Q: What does HSE06 give for F on Si's site in diamond cubic Si in Fd-3m (neutral, 1 unpaired electron, F relaxed off the site, like an interstitial beside a vacancy) (remark: rough, as its spin state depends on the k-points)?
A: The shortest F–Si distance among the neighbors of F and of its initial site is 1.64 Å, the length of each of the 2nd through 3rd shortest F–Si contacts, counting neighbors of F and of its unrelaxed position is 2.79 Å, the 4th shortest F···Si contact distance among Si atoms adjacent to F or to its initial position is 2.88 Å and the F–Si distance (5th to 6th nearest Si among the neighbors of F and of its initial site) is 3.12 Å.